First-principles data

B2GP-PLYP-D3(BJ)//ωB97X-D3(BJ) predicts that the gas-phase electron-impact dissociative ionization BH(OH)2 + e⁻ → OH⁺ + BH(OH) + 2e⁻ (remark: not checked against measurements) has a thermochemical reaction threshold ΔE(0 K) of 19.24 eV.
ωB97M-V//ωB97X-D3(BJ) predicts that the gas-phase dissociation Ta(NMe2)5⁻ → Ta(NMe2)4 + NMe2⁻ (remark: not checked against measurements; the ion is at best metastable) has a dissociation energy (T = 0 K) of 2.31 eV.
LAK on r2SCAN geometries gives an O atom (bonded to 2 In and 2 Zn; 3.15 Å from the defect) at an O vacancy (charge +2; the missing O was bonded to 3 In and 1 Zn; nearest metals In at 2.2 Å, In at 2.4 Å, Zn at 2.5 Å, In at 2.5 Å and Zn at 3.1 Å) in amorphous-phase InGaZnO4 (remark: such values missed their lab check; a learned potential made the glass; the sign means little, as η is near 1) a nuclear quadrupole coupling constant C_Q of ¹⁷O of 3.42 MHz.
transition-state theory on optB88-vdW//r2SCAN+rVV10 predicts that tetrakis(dimethylamido)molybdenum adsorbed on a full inhibitor layer of acetylacetone (enol) (bound by Hacac + OH* → C5H7O2* + H2O; 3.6 per nm²), less one molecule per cell, on amorphous Al2O3 with 7.2 OH/nm² (cell footprint 1.11 nm²) (remark: not checked against measurements; one patch of a glass that a learned potential made; the slab has a lower form; with estimated vibrations) has an Arrhenius E_des for intact molecular desorption at 250 °C of 0.93 eV, a log10 of the rate constant for non-dissociative desorption in s⁻¹ at 150 °C of 7.6, a log10 of the rate constant for non-dissociative desorption in s⁻¹ at 250 °C of 9.7 and a log10 of the rate constant for non-dissociative desorption in s⁻¹ at 350 °C of 11.1.
a collision-limit estimate on PBE0-D3(BJ) gives the gas-phase reaction TaH5 → TaH4 + H (remark: not checked against measurements) an upper bound on log10(k∞/s⁻¹) at 200 °C of -12.1, an upper bound on log10(k∞/s⁻¹) at 300 °C of -7.1 and an upper bound on log10(k∞/s⁻¹) at 400 °C of -3.7.
scalar-relativistic r2SCAN predicts that a free pair of neutral neon and tellurium atoms (lowest electronic state found, positive when Te carries the partial positive charge) has an electric dipole moment at an internuclear distance of 1.8 Å of -2.27 D, an electric dipole moment at an internuclear distance of 2 Å of -1.68 D, an electric dipole moment at an internuclear distance of 2.2 Å of -1.36 D, an electric dipole moment at an internuclear distance of 2.4 Å of -0.93 D, an electric dipole moment at an internuclear distance of 2.6 Å of -0.61 D and an electric dipole moment at an internuclear distance of 2.8 Å of -0.39 D.
rev-vdW-DF2//r2SCAN+rVV10 predicts that OH on unpassivated AlN(10-10) (associative (non-dissociative) adsorption at 1.08 nm⁻²) (remark: not checked against measurements) has an adsorbate binding energy Eb (more negative = stronger binding) of -3.44 eV.
CCSD(T)//ωB97X-D3(BJ) gives the gas-phase dissociative ionization e⁻ + TiH3Cl → TiH3⁺ (rearranged) + Cl + 2 e⁻ (remark: not checked against measurements; a large triples correction) a thermochemical reaction threshold ΔE(0 K) of 11.80 eV.
r2SCAN on r2SCAN+rVV10 geometries gives a free-standing (111) slab of monoclinic (P21/c) Hf0.5Zr0.5O2 with 5 cation layers (Hf and Zr ordered on alternate planes, bare 2×1 slab) (remark: not checked against measurements) a surface energy γ (mean of both faces) of 1.41 J m⁻², an energy above the bulk monoclinic (P21/c) polymorph of 431.2 meV per cation and a size of the vacuum-level shift from one face to the other of 0.01 eV.
r2SCAN on HSE06 geometries predicts that a Hf vacancy (V_Hf) in baddeleyite-type HfO2 (charge -3, spin 1/2, about C1 symmetry, nucleus: Hf with 7 O at 2.05 to 2.25 Å, 4.05 Å from the atom with the most spin) (remark: this charge is never the stable one) has an atomic spin population (Voronoi partitioning) of 0.007 electrons.
DFT (r2SCAN) gives Co solute at the (20-21)[1-210] symmetrical tilt grain boundary in hcp Ru (solute coverage of one atom per 0.72 nm²) (remark: only its sign was checked against measurements; the host has moments that may be an artifact) a ΔW_sep per solute atom (Rice-Wang), solute at the most stable site of either fracture surface, negative for embrittlement of -0.42 eV and a ΔW_sep (solute at its lowest-energy fracture-surface site) of -0.09 J m⁻².
DFT (PBEsol) gives antipolar orthorhombic (Pbca) HfO2 with Ce on 9.38% of the cation sites (stress-free, one quasi-random Hf29Ce3O64 cell) (remark: not checked against measurements) a computed VBM–CBM gap (counting any defect levels) of 2.18 eV.
optB88-vdW//rev-vdW-DF2 predicts that H2 adsorbed on Mo(110) precovered with 7.1 CO per nm² (1.12 nm² cell) (remark: the same calculation in rev-vdW-DF2 missed its lab check on clean surfaces) has an adsorption energy ΔE_ads (exothermic negative) of -0.30 eV.
r2SCAN+rVV10 gives the reaction O-H* + Hf(NEtMe)4 → O-Hf(NEtMe)3* + HNEtMe (Hf(NEtMe)4 = tetrakis(ethylmethylamido)hafnium) at a full inhibitor layer of acetic acid (bound by AcOH + OH* → C2H3O2* + H2O; 3.4 per nm²) on amorphous SiO2 with 4.1 OH per nm² (1.45 nm² cell) (remark: not checked against measurements; one patch of a glass that a learned potential made; the slab has a lower form) a ΔE_rxn (separated reactants → adsorbed products) of -1.14 eV and a ΔE_rxn (separated reactants → separated products) of -1.08 eV.
optB88-vdW//r2SCAN+rVV10 predicts that the reaction Hf(NMe2)4 → Hf(NMe2)3* + NMe2* (Hf(NMe2)4 = tetrakis(dimethylamido)hafnium) at a full inhibitor layer of iodoethane (bound by EtI → C2H4* + I* + ½ H2; 2.7 per nm²) on bare W(110) (1.48 nm² cell) (remark: not checked against measurements; the inhibitors move aside, over an unknown barrier) has a ΔE_rxn (separated reactants → adsorbed products) of -0.74 eV.
r2SCAN+rVV10 on rescaled rev-vdW-DF2 geometries predicts that Al/Sc-terminated Al3Sc(111) with one Al atom 4.9 Å below the surface replaced by Si (remark: the same calculation in rev-vdW-DF2 missed its lab check on pure metals) has a substitution energy of Si for Al relative to bulk Si and bulk Al of 0.17 eV.
DFT (r2SCAN) gives an In atom (bonded to 6 O; 3.41 Å from the defect) at an O vacancy (charge +2; the missing O was bonded to 4 In; nearest metals In at 2.0 Å, In at 2.1 Å, In at 2.3 Å, In at 2.6 Å and In at 3.4 Å) in amorphous In-Zn oxide (In:Zn = 2:1) (remark: such values missed their lab check, which had only other elements; a learned potential made the glass) a ¹¹⁵In NQCC (C_Q) of 206 MHz and an EFG tensor asymmetry of 0.43.
ωB97X-D3(BJ) gives gaseous ReO2(OMe)⁻ (doublet, anion of: methoxodioxorhenium) a center-to-ligand d_min(Re–O) of 1.721 Å, a longest Re–O distance from the central atom to a ligand of 1.935 Å, a narrowest O–Re–O angle of 117 degrees and a widest O–Re–O angle of 125 degrees.
hybrid DFT (HSE06) predicts that oxygen vacancy with incorporated sulfur near the interface between amorphous Al2O3 and the amorphous InGaZnO4 beneath it (in the amorphous InGaZnO4, 1.5 Å away from interface 1) (remark: one site in one model; the glass itself may hold the carrier; this method missed its lab check) has an ε(+2/0) − E_VBM, a-InGaZnO4 of 1.89 eV.
rev-vdW-DF2 predicts that O_S defect in a free-standing GaS monolayer (remark: a lower bound, as the guest's own compounds aren't counted; not checked against measurements) has a neutral-state formation energy, Ga-rich, relative to O2 gas for O of -2.69 eV and a neutral-state formation energy, S-rich, relative to O2 gas for O of -1.41 eV.
ωB97M-V/SMD//B3LYP-D4 gives the first intermediate in the aqueous cleavage of the Si-N bond of Si(SiH3)2(NH2)-NHSiH3 (a cluster model of silicon-rich nitride) by acid hydrolysis with H3O⁺ (3 further explicit waters, etchant at 1 mol/L, associative path; at this point: adduct) a WBI of the Si–N bond to the leaving group of 0.77, an IAO partial charge of the central Si of 0.94 e, an IAO charge q(N) of the leaving atom of -1.14 e and a Si-O Wiberg bond order (new bond) of 0.54.
DFT (PBEsol) predicts that rutile TiO2 with 1 Pb for Ti and 1 O vacancy in 8 formula units (lowest arrangement found, stress-free, space group Cm, the ideal rutile cell's axes a ≤ b) (remark: not checked against measurements; the rutile cell is partly reconstructed; the cell is polar, so this may be a frozen ferroelectric's response; undoped rutile TiO2 comes out much too soft; includes local shifts around the defects) has a formal-charge ionic polarization of 25.3 μC cm⁻².
PBE0-D3(BJ)//ωB97X-D3(BJ) predicts that the process MoO2H(g) + e⁻ → Mo(O)H(g) + O⁺(g) + 2e⁻ (remark: not checked against measurements) has a thermochemical reaction threshold ΔE(0 K) of 20.07 eV.
ωB97X-D3(BJ) predicts that gaseous InFI (name: fluoroiodoindium) has a Hirshfeld charge of the indium atom of 0.52 e, a Hirshfeld charge of the fluorine atom of -0.37 e, a Hirshfeld charge of the iodine atom of -0.15 e, an integrated spin density on the In atom (Hirshfeld partitioning) of 0.64, an integrated spin density on the F atom (Hirshfeld partitioning) of 0.10 and an integrated spin density on the I atom (Hirshfeld partitioning) of 0.27.